Simulation summary

## Mn2IrCo2CuAl2 [P-4m2, tetragonal]
DFT-PBEsol results
magnetization M: 1.00 Bohr magnetons per atom

## SrNiF4 [Cmc2_1, orthorhombic]
HISS results
remark: not the ground state
magnetization M: 0.33 Bohr magnetons per atom

## CaNi2O5 [Pmmn, orthorhombic]
DFT-PBEsol results
magnetization M: 0.19 Bohr magnetons per atom

## NbCrTe5 [P21/m], (100) surface, 8.8 Å film
DFT-HSE06 results
magnetization M: 0.30 Bohr magnetons per atom